According to PBEsol, a ruthenium dopant on a rhodium site (Ru_Rh) (site 1 of 4) in Mg₂Rh₉Zn (#123) (1/36 substitution) has an electronic density of states near the Fermi level (within about 0.4 eV) of 1.140 states/eV per atom.
According to PBEsol, VHfTaC₃ (#107) has a wavenumber of the lowest-lying optical phonon at the Brillouin zone centre (negative if imaginary) of 141.1 cm-1.
At the PBEsol level, a silicon dopant on a phosphorus site (Si_P) in lacroixite (NaAlPO₄F) (1/4 substitution) shows a calculated widest gap in the density of states around E_F of 5.388 eV and a calculated gap between the highest occupied and lowest unoccupied levels of 0.049 eV.
At the GAM level, an atomically thin sheet of Hf₂VSnSe₈ (#10) (2L) (remark: not the ground state) shows an electronic density of states near the Fermi level (within about 0.2 eV) of 0.399 states/eV per atom and a maximum local spin moment of 0.000 μB.
According to HSE06, the (110) surface of SrLa2Ag (P4mm) (10.6 Å film) has a work function φ of 2.69 eV.
At the HSEsol level, a (010)-oriented ordered AlAs₀.₆Sb₀.₄ surface (#8) (film thickness 4.2 Å) shows an E_vac − E_VBM of 5.86 eV.
According to WC, a (112̄0)-oriented Au₃AgZn₄ surface (#166) (film thickness 4.4 Å) has a work function φ of 4.63 eV.
According to r2SCAN, a (010)-oriented Sr₂ZnNBi surface (#11) (film thickness 6.3 Å) (remark: doubtful) has an E_vac − E_VBM of 3.66 eV.